Simulation summary

Compound; Space group; Case; Method; Remark; Result
disordered RuO2 layer on Ru(0001), with 3.8 OH per nm² (a model of ruthenium's native oxide); -; "reaction Ru(tmm)(CO)3 → Ru(tmm)(CO)2* + CO (Ru(tmm)(CO)3 = tricarbonyl(trimethylenemethane)ruthenium) at a full inhibitor layer of butanethiol (bound by BuSH + OH* → C4H9S* + H2O; 3.8 per nm²), less one molecule per cell,, 1.57 nm² cell"; optB88-vdW//r²SCAN+rVV10; "not checked against measurements; a spectator ligand has slipped on or left its metal; an unconfirmed saddle; its electronic state is in doubt; one patch of a glass that a learned potential made; the reference layer relaxed to a lower form"; "apparent activation energy relative to the separated reactants 1.88 eV; ETS − EIS, with the adsorbed state as initial state (IS) 2.61 eV; ΔE‡ shift of the TS level by the inhibitor (inhibited − uninhibited, best site on each) 1.59 eV"
Σ3 (112)[1-10] symmetric tilt CSL boundary in CsCl-type RuAl with Al substituted by Ta; -; solute concentration at the boundary of 1 atom/0.87 nm²; RPBE; not checked against measurements; ΔW_sep per solute atom (Rice-Wang), as-cleaved solute site, negative for embrittlement 0.74 eV
pristine molybdenum (110) substrate; -; "C atom (bonded to 3 H and Si; one of 4 alike) of intact adsorbed SiMe3(NHSiMe3), coverage = 0.89/nm2"; r²SCAN ΔSCF on r²SCAN+rVV10 geometries; "not checked against measurements; the hole is probably overscreened in this small cell; a charge-transfer final state, so the main line may lie higher"; "core-level C 1s binding-energy shift (relative to C bonded to 3 H and Si in gaseous SiMe3(NHSiMe3), after adding the adsorbate-free surface's work function) 0.20 eV; final-state (screening) part of the C 1s shift (relative to C bonded to 3 H and Si in gaseous SiMe3(NHSiMe3), after adding the adsorbate-free surface's work function) -1.43 eV"
cubic AsB; F-43m; B vacancy (V_{B}), spin magnetic moments of 2 and 1 μB in charge states -1 and -2, respectively; HSE06; "the spin is unsure; the carrier changes its orbital on the way; from an extrapolated curve; such barriers missed their lab check, and real ones can be far lower"; height of the crossing point above the initial-state minimum in the configuration coordinate diagram, electron capture at q = -1 1.10 eV
V_O near the a-Al2O3/a-InGa3Zn2O8 interface; -; 4.0 Å deep in the a-InGa3Zn2O8 layer measured from interface 1, bonded to 2 Ga and 1 In; HISS; "one site in one model; shallow levels aren't counted; a nearby site is lower; a lower state of another sort isn't counted; a lower structure may be missing"; "lowest-formation-energy charge state with the Fermi level at the valence band edge of amorphous InGa3Zn2O8 2 e; q(EF = E_CBM), a-InGa3Zn2O8 0.00 e"
molybdenum cluster containing 4 atoms, supported on copper(111); -; unreacted adsorbed state; PBEsol; the same calculation in r2SCAN+rVV10 missed its lab check; energy of the heaped or upright form less the flat-lying form 1.29 eV
Ru substituting for one Zr atom at a depth of 4.3 Å in Si-terminated ZrSi2(021); -; axes c < a < b; rev-vdW-DF2; this method missed its lab check on pure metals; "substitution energy of Ru for Zr relative to bulk Ru and bulk Zr 2.77 eV; impurity segregation energy, E(this site) − E(same site type 4.6 Å deep) 0.08 eV"
first intermediate formed when aqueous H3PO4 cleaves the Si-N bond of the silicon nitride model cluster SiF3-NHSiH3; -; "3 further explicit waters, etchant at 1 mol/L, associative path; at this point: adduct"; ωB97M-V/SMD//B3LYP-D4; -; "Si-N Wiberg bond order (bond to the leaving group) 0.80; IAO charge on the central Si atom 1.96 e; IAO atomic charge on the departing N atom -1.20 e; Si-O WBO (newly formed bond) 0.59"
the gas-phase reaction ZnMe(OSiMe3) → ZnMe + OSiMe3; -; -; a collision-limit estimate on ωB97M(2)//PBE0-D3(BJ); not checked against measurements; "upper limit of log10 k∞ (k∞ in s⁻¹) at 200 °C -32.9; upper limit of log10 k∞ (k∞ in s⁻¹) at 300 °C -24.1; upper limit of log10 k∞ (k∞ in s⁻¹) at 400 °C -17.8"
zincblende InP; F-43m; O-on-P substitution adjacent to a Cd-on-In substitution (O_{P}–Cd_{In}), charge 0, C3v symmetry, local vibrational mode: the 2nd highest of 2, in a phonon gap; RPBE at r²SCAN's lattice; "its lab check passed, but had no case like this; the structure may be metastable in r2SCAN"; harmonic mode frequency ω (64-site supercell, Brillouin zone sampled at one point) 222 cm-1
the reaction CCCCC* → CCCC* + C* on Si-terminated MnP-type RhSi(011) (axes b < a < c); -; -; r²SCAN+rVV10//rev-vdW-DF2; the same calculation in rev-vdW-DF2 missed its lab check; forward barrier Ea,fwd, referenced to the adsorbed reactant 2.12 eV
F–Mo pair (neutral atoms, isolated); -; lowest state found, impact parameter b = 0, vs. Ecm; scalar-relativistic ωB97M-V; not checked against measurements; "r_min at 1000 eV 0.4551 Å; r_min at 3000 eV 0.2976 Å"
gaseous TiCl2Br2⁻; -; doublet, anion of: dibromodichlorotitanium; ωB97X-D3(BJ); -; "charge on the Ti atom from Hirshfeld population analysis (HPA) 0.22 e; Hirshfeld charge q(Cl) per atom -0.30 e; Hirshfeld charge q(Br) per atom -0.31 e; Hirshfeld spin population ρ_spin(Ti) 0.90; Hirshfeld spin population per Cl atom 0.02; Hirshfeld spin population per Br atom 0.03"
adsorbed HCl on hydroxylated alpha-Al2O3(0001), 15.3 bridging OH/nm²; -; coverage 0.73 per nm², reacted: split into Cl (unbound) and H (on O), 1 Cl-H bond opened; r²SCAN+rVV10; "not checked against measurements; other products may be lower"; ΔE_ads, reactive, from the gas phase (exothermic < 0) -1.04 eV
Langmuir–Hinshelwood step CuI(ad) + Al(N(CH3)2)2(ad) → Cu(ad) + Al(N(CH3)2)2I(ad) on Al-terminated θ-CuAl2(001); -; -; r²SCAN+rVV10//rev-vdW-DF2; "this method puts whole depositions too far uphill; the surface itself rearranges"; energy change of the surface reaction, each species adsorbed on its own -0.43 eV
AlHfNi; P-62m; structure optimized with r2SCAN; r2SCAN; -; "(ρ₀λ)_a, constant mean free path 104 ×10⁻¹⁶ Ω m²; ρ₀λ product along c (constant mean free path approximation) 8.83 ×10⁻¹⁶ Ω m²; ρλ (constant λ, from direction-averaged σ) 22.7 ×10⁻¹⁶ Ω m²"